Calculations on the (11-20) surface of LuTa4Re3Os2 (space group R-3m) with r²SCAN yield a surface energy of 3.02 J/m2.
With HSE06, we obtain for wurtzite-derived Mg2SbN3 (space group Cmc21) a theoretical least direct gap of 2.70 eV and a theoretical band gap with spin-orbit coupling of 2.70 eV.
Calculations on VTl3O4 (space group P63) with r²SCAN+rVV10 for the defects, against the other code's G0W0 band edges yield a p-type doping limit above G0W0's valence-band top of 1.10 eV and a n-type doping limit below G0W0's conduction-band bottom of 0.36 eV.
With r²SCAN, we obtain for Mo3Ba4S7 (space group Fm-3m) a density of 4.79 g/cm³, an energy above competing phases of 107 meV/atom and a cohesive energy of 4.89 eV/atom.
With r²SCAN, we obtain for SrHf6N4S4 (space group P2/m) a volume of 16.3 Å³/atom.
Calculations on Rb2CoTe3O12 (space group P4332) with r²SCAN+U yield a shear modulus of 86 GPa and a Young's modulus of 209 GPa.
With r²SCAN+rVV10, we obtain for a (101)-oriented NbNa3Se4 surface (space group P-421c) (against: InP) (remark: about 1.5 eV more on a face of like energy) a semilocal ionisation energy of 4.58 eV and a semilocal electron affinity of 3.03 eV.
With G₀W₀@r²SCAN (with r²SCAN's spin-orbit coupling added), we obtain for Wadsley–Roth VNb9O25 a theoretical least direct gap by G0W0 with spin-orbit coupling of 3.89 eV and a theoretical excess of the least direct gap over the band gap by G0W0 with spin-orbit coupling of 0.25 eV.